Calculated properties

| compound | symmetry | case | theory | remark | result |
|---|---|---|---|---|---|
| bare monoclinic ZrO2(-111) | - | surface O atom (bonded to N of the adsorbate; 2.7 Å above the adsorbate-free surface's top heavy atom) beside reacted NF3 (split into NO (with O from the slab, with no bond to the surface) and 3 × F (on Zr)), coverage 0.75 per nm² | r²SCAN on r²SCAN+rVV10 geometries | other products may be lower; less sure, as electrons probably drifted into a level that the hole pulls down | O Bader charge (core-hole state, incl. hole charge) -0.40 e |
| AlN(0001), with OH on three in four of the top Al atoms and H2O on the rest | - | surface O atom (bonded to H and Al; accepting an H bond from O; level with the surface's top heavy atom; one of 9 alike) | r²SCAN on r²SCAN+rVV10 geometries | the slab has an unscreened polarization field; the surface is metastable, as it has a lower form | ground-state Bader charge of O -1.44 e; O Bader charge (core-hole state, incl. hole charge) -0.86 e; spread of initial-state O 1s binding-energy shifts over like sites (maximum minus minimum) 0.58 eV |
| pristine α-Al2O3(0001) | - | surface O atom (bonded to 2 Al, and to Si of the adsorbate; 0.1 Å above the adsorbate-free surface's top heavy atom) beside reacted SiH2Cl2 (split into SiH2 (on O) and 2 × Cl (on Al)), surface concentration Γ = 0.73 nm⁻² | r²SCAN on r²SCAN+rVV10 geometries | other products may be lower | ground-state Bader charge of O -1.68 e; O Bader charge (core-hole state, incl. hole charge) -0.97 e |
| monoclinic HfO2 | P21/c | Sn on Hf's site next to interstitial N, charge -1, on the O site with 3 Hf at 2.04 to 2.14 Å | DFT (r2SCAN) | - | net atomic charge from Bader analysis for one O atom 1.4 Å from the center of the defect -0.87 e; net atomic charge from Bader analysis for one O atom 2.2 Å from the center of the defect -1.28 e; net atomic charge from Bader analysis for one O atom 2.5 Å from the center of the defect -1.30 e; Hf Bader charge (mean of 2 atoms, 2.6 Å from defect centre) 2.59 e; net atomic charge from Bader analysis for one O atom 2.7 Å from the center of the defect -1.34 e; net atomic charge from Bader analysis for one O atom 2.9 Å from the center of the defect -1.34 e |
| quartz (O2Si) | #154 | Al–C defect pair (AlSi–CO), charge +3, atom: O with 1 C at 1.12 Å, part of the defect | DFT (r2SCAN) | - | ground-state Bader charge of O -1.03 e; change in O Bader charge relative to the perfect crystal 0.59 e |
| InAs | F-43m | O on As's site at the antiphase boundary on (110), after sliding sideways from the ideal structure, charge +1 | DFT (r2SCAN) | the charge may not stay on the guest | Bader charge of O at the site nearest the fault plane -1.25 e; nearest-neighbour distance of O at the site closest to the fault plane 2.123 Å; net atomic charge of O from Bader analysis, far from the fault -1.25 e; dNN(O) far from the fault 2.335 Å |
| bare Pnma-NiSi(010) (shortest cell edge along b) | - | O atom (bonded to C) of intact adsorbed CO2, surface concentration Γ = 0.89 nm⁻² | r²SCAN on r²SCAN+rVV10 geometries | the thin slab distorts; the surface is metastable, as it has a lower form | ground-state Bader charge of O -1.15 e; O Bader charge (core-hole state, incl. hole charge) -0.72 e; ΔN_Bader of the adsorbate (core-hole state minus ground state, overestimates charge transfer) 0.68 |
| hexagonal La2O3 | #164 | Zr substituting for La (ZrLa), charge +1, atom: O with 1 Zr at 2.24 Å, 4 La at 2.60 to 2.79 Å and 2 O at 2.76 to 2.81 Å, 2.2 Å from the defect | DFT (r2SCAN) | - | ground-state Bader charge of O -1.42 e; change in O Bader charge relative to the perfect crystal 0.02 e |